r2SCAN+rVV10 gives a ferroelectric Pca2_1 Hf$_{0.5}$Zr$_{0.5}$O$_{2}$(001) film sandwiched between Mo(110) electrodes under short-circuit conditions (8 cation planes thick, ordered alloy, bcc Mo strained to fit the film, abrupt single-domain model, polarization relative to cubic fluorite, Ti replacing the metal in the top electrode's first plane, P pointing toward the top interface) (remark: not checked against measurements; a band edge is near the Fermi level in r2SCAN+rVV10, so carriers may spill into the film) a ratio of the out-of-plane polarization in the middle of the film to that of the bulk of 78 %.
HSE06 hybrid DFT predicts that a defect pair of hafnium on the silicon site and carbon on the silicon site in beta-Si$_{3}$N$_{4}$ [#176] (charge -3, spin 1/2, about C1 symmetry, nucleus: Hf with 5 N at 2.03 to 2.32 Å, part of the defect, 3.17 Å from the atom with the most spin) has a spin density integrated over the atom's Voronoi cell of 0.064 electrons, a PAW-sphere p spin population of the atom of 0.004 electrons and a d contribution to the site's PAW-sphere spin magnetisation of 0.049 electrons.
r2SCAN on r2SCAN+rVV10 geometries gives the adsorbed product of the step O-AlMeCl* + H2O → O-AlCl(OH)* + CH4 (earlier: AlMe2Cl monomer binds at O-H and loses Me as CH4) on surface-hydroxylated m-HfO$_{2}$($\bar{1}$11) (2.3 OH_t and 2.3 OH_br per nm²) (surface coverage 0.76 nm⁻²) (remark: the product may have lower forms) a ΔE$_{vac}$ (adsorbate-covered minus adsorbate-free surface) of 0.25 eV.
r2SCAN with HSE06 band edges predicts that La on Zr's site in monoclinic ZrO2 [P21/c] (remark: less sure for a partly filled d or f shell; the host's gap may be too narrow; this method missed its lab check) has an ε(1+/1−) − E$_{v}$ of 0.97 eV and an E$_{c}$ − ε(1+/1−) of 4.24 eV.
rev-vdW-DF2 gives the band of the O-H stretch of OH bonded to Hf (the 2nd highest in wavenumber of 3 such; one mode per cell) at the reacting site before the step Hf-O-H* + Zr(NMe2)4 → Hf-O-Zr(NMe2)3* + HNMe2 (earlier: HfCl4 binds at O-H and loses Cl as HCl, then H2O replaces the grafted group's Cl with OH, releasing HCl (three times)) on alpha-cristobalite SiO$_{2}$ (101) surface carrying 4.9 × 10¹⁴ single silanols/cm² (cell covering 1.6 square nanometres) (remark: not checked against measurements) an out-of-plane IR intensity per cell of 0.9 km/mol.
rev-vdW-DF2 predicts that N$_{2}$H$_{4}$* → 2 NH$_{2}$* on PF$_{3}$-precovered Mo(110) (3.6 PF$_{3}$/nm²) (1.12 nm² of surface per periodic cell) (remark: this method missed its lab check on clean surfaces' barriers) has an E$_{a}$ from the adsorbed reactant of 0.42 eV, a reverse activation energy relative to the separately adsorbed products of 2.72 eV and a ΔE$_{TS}$ relative to the clean surface (gas-phase reference for both) of -0.52 eV.
RPBE//r2SCAN+rVV10 gives the reaction SiH2Cl* → SiH2* + Cl* (further dissociation; following SiH2Cl2 → SiH2Cl* + Cl*; the grafted Si is bonded to one Pt of the surface) on bare Pt(111) (1.07 nm² cell) (remark: not checked against measurements; its electronic state is in doubt) an activation barrier of 0.54 eV and a reverse barrier of 0.34 eV.
LAK on r2SCAN geometries gives an O atom (bonded to 4 Zn; 3.29 Å from the defect) at an O vacancy holding one H (charge +1; as H on metal; the missing O was bonded to 1 In and 2 Zn; nearest metals Zn at 1.7 Å, Zn at 1.7 Å, Zn at 2.8 Å, In at 3.0 Å and In at 3.3 Å) in amorphous In-Ga-Zn oxide (In:Ga:Zn = 1:1:4) (remark: such values missed their lab check; a learned potential made the glass; includes a lasting rearrangement of the glass) a ¹⁷O quadrupole coupling constant (C_Q) of 2.44 MHz.
r2SCAN meta-GGA predicts that the recoil ejection of O from the surface of rearranged form of fluorinated wurtzite ZnO(10-10), with F (kick 25° from the outward normal at a random open azimuth to the O atom, which has 3 O-Zn bonds to the surface and lies 1.73 Å below the highest atom, 1.34 nm² cell at 0 K) has a ⟨d(O-Zn)⟩ to the surface before the kick of 1.89 Å, a Bader charge on the kicked O atom before the kick of -1.20 e and a pre-recoil average Bader net charge of the zinc atoms bonded to it of 1.35 e.
transition-state theory with Eckart tunneling on r2SCAN-D4//ωB97X-D3(BJ) gives the gas-phase protolysis Ru(CH2CHCH2)2(cod) + HCl → Ru(CH2CHCH2)(cod)Cl + CH3CHCH2 (cod: 1,5-cyclooctadiene) (remark: the same calculation in ωB97M-V missed its lab check on rates) a log10 of the high-pressure-limit rate constant (cm³ molecule⁻¹ s⁻¹) at 100 °C of -22.2, a log10 of the high-pressure-limit rate constant (cm³ molecule⁻¹ s⁻¹) at 200 °C of -20.1, a log10 of the high-pressure-limit rate constant (cm³ molecule⁻¹ s⁻¹) at 300 °C of -18.8 and a log10 of the high-pressure-limit rate constant (cm³ molecule⁻¹ s⁻¹) at 400 °C of -17.9.
r2SCAN+rVV10 + transition-state theory with a kT/h prefactor predicts that a Ge dangling bond with two Ge and one Si back-bond near the SiO$_{2}$/Si$_{0.25}$Ge$_{0.75}$(001) interface, the Si$_{0.25}$Ge$_{0.75}$ relaxed (0.5 Å into the Si0.25Ge0.75 from interface 2, total charge 0, reaction: Ge• + NH3 → Ge-NH2 + H) (remark: one path at one site in one model; the bonds that change differ from those named; the released atom ends up bonded, not free; the reactants have a lower arrangement; not checked against measurements) has an order of magnitude, log10(k/s⁻¹), of the forward rate with zero-point vibrational energy correction at 125 °C of 3.1 and an order of magnitude, log10(k/s⁻¹), of the forward rate with zero-point vibrational energy correction at 400 °C of 7.4.
RPBE//rev-vdW-DF2 predicts that the reaction Ta((CH3)3CN)(N(CH3)2)3(NH3)* → Ta((CH3)3CN)(N(CH3)2)2(NH3)* + N(CH3)2* on N-terminated ε-TaN(10-11) (remark: a pose with a barely broken bond is lower; the top lies below the separated reactants or products) has an E$_{a}$ from the adsorbed reactant of -0.04 eV.